| formula | space group | functional | bulk modulus [GPa] |
|---|---|---|---|
| Ba2IrPdGa6 | R-3m | r²SCAN | 77 |